First-principles data

Crystal & Space group & System & Method & Result \\
\hline
Ba$_2$ZrSnO$_6$ & Fm$\bar{3}$m, #225 & - & DFT-HSE06 & E$_{form}$ -2.86 eV atom⁻¹ \\
MgHg2Cd2Te5 & I-4m2 & interstitial S & r2SCAN+rVV10 & E$_b$ of one added S atom -0.54 eV; excess volume of the cell with one added S atom over the pristine cell 18.9 Å³; change in the cell's net magnetic moment due to a single sulfur interstitial 0.00 μB \\
VCr3Ga2C2 & P3m1 & no spin & DFT-r2SCAN & E$_{form}$ -0.15 eV atom⁻¹ \\
Zn$_8$Ga$_{15}$AlGe$_8$N$_{32}$ & I$\bar{4}$, #82 & - & r2SCANh & calculated E$_g$^SOC 2.97 eV; volumetric mass density 6.06 g/cm³; E$_{hull}$ (compound itself excluded from the hull) 8 meV atom⁻¹ \\